Simulation summary

Q: What does HSE06 give for Hf2PdIr (Fm-3m)?
A: The mean density of states in a window of roughly ±0.2 eV centred on EF is 0.594 states/eV per atom.

Q: What does MACE-MPA-0 (machine-learned potential) give for GaAsO3 (R3m, #160)?
A: The frequency of the lowest Γ-point optical mode (negative values denote imaginary frequencies) is 180.1 cm⁻¹.